LDA predicts that Cu<sub>3</sub>Ga<sub>8</sub>Ge<sub>4</sub> (space group C2, #5) has a N(E) within ~0.4 eV of E<sub>F</sub> of 0.312 states/eV per atom. r2SCAN predicts that CaSc4Se5 (space group C2/m) has a N(E) within ~0.4 eV of E<sub>F</sub> of 0.480 states/eV per atom. r2SCAN predicts that ordered Y<sub>2</sub>PTe<sub>0.5</sub>Se<sub>0.5</sub> (space group C2/m, #12) has a N(E) within ~0.4 eV of E<sub>F</sub> of 0.368 states/eV per atom and a formation energy referenced to the P63/mmc phases of Y<sub>2</sub>PTe and Y<sub>2</sub>PSe of 11.69 meV/atom. vdW-DF2 predicts that the neutral gallium self-interstitial (Ga<sub>i</sub>) in CGaNbTi (space group P6<sub>3</sub>mc, #186) (32 atoms per supercell) has a N(E) within ~0.4 eV of E<sub>F</sub> of 0.393 states/eV per atom. PBEsol gives neutral zirconium on the indium site (Zr<sub>In</sub>) in Au<sub>3</sub>InZr<sub>4</sub> (space group P4/mmm, #123) (32 atoms per supercell) a N(E) within ~0.4 eV of E<sub>F</sub> of 0.971 states/eV per atom. HISS predicts that Si substituting for Bi (site 2 of 3) in La2RhBi4 (space group P-4m2) (1 in 16) has a N(E) within ~0.4 eV of E<sub>F</sub> of 0.474 states/eV per atom. LDA gives InNiSe<sub>3</sub>Zr (space group Cmcm, #63) a N(E) within ~0.4 eV of E<sub>F</sub> of 0.574 states/eV per atom. BLYP predicts that NiV (space group P4/nmm, #129) has a N(E) within ~0.4 eV of E<sub>F</sub> of 0.973 states/eV per atom. r2SCAN predicts that Ge<sub>3</sub>Hf<sub>5</sub>N (space group P6<sub>3</sub>/mcm, #193) has a N(E) within ~0.4 eV of E<sub>F</sub> of 0.362 states/eV per atom. HSE06 gives a neutral C interstitial in RuIrO4 (space group Cmmm) (24-atom cell) a N(E) within ~0.4 eV of E<sub>F</sub> of 0.259 states/eV per atom. BEEF-vdW predicts that C<sub>3</sub>Cr<sub>2</sub>Hf<sub>2</sub> (space group P-1, #2) has a N(E) within ~0.4 eV of E<sub>F</sub> of 0.572 states/eV per atom. PBEsol gives phosphorus at the carbon position (P<sub>C</sub>) in CGe<sub>2</sub>La<sub>2</sub>Ru<sub>2</sub> (space group C2/m, #12) (substitution level 1/4) a N(E) within ~0.4 eV of E<sub>F</sub> of 0.534 states/eV per atom.